First-principles data

PdNbSi (Imma)
functional: r2SCAN
volumetric mass density: 8.496 g/cc
nearest-neighbor distance averaged over all atoms: 2.595 Å
a: 5.075 Å
lattice parameter b: 5.093 Å
lattice parameter c: 6.879 Å
mean Pd-site bond distance (CN = 6): 2.507 Å